Computed values

Calculations on Ga6AlN7 in C2/m with r²SCAN yield a cell volume per atom of 9 Å³/atom.
Calculations on an atomically thin sheet of ordered GaSe0.5S0.5 with GGA-PBEsol (remark: doubtful) yield a conduction band minimum below the vacuum level of 3.7 eV.